We ran r²SCAN+U on Co₂O₃ (dicobalt trioxide) (space group I4₁/amd) and found that its heat of formation is -1.14 eV atom⁻¹.